DFT results

Q: What does an optimally tuned hybrid with spin-orbit coupling give for AlBCu$_{2}$Se$_{4}$ (I-4, tetragonal)?
A: The computed band gap is 2.9 eV.

Q: What does r2SCAN meta-GGA give for MgO$_{3}$Te (R-3, rhombohedral)?
A: The energy of formation is -1.9 eV/atom.

Task: estimate the r2SCAN+rVV10 result for InLu$_{3}$S$_{6}$ (Cmc2$_{1}$, orthorhombic).
Answer: lattice thermal conductivity in its best direction at 300 K by the Boltzmann equation in r2SCAN 3.38 W/(m K)

Task: estimate the anisotropic Eliashberg theory in r2SCAN result for MgTiNi (P4/nmm).
Answer: superconducting temperature by anisotropic Eliashberg theory in r2SCAN, with any correction for spin-orbit coupling 2.4 K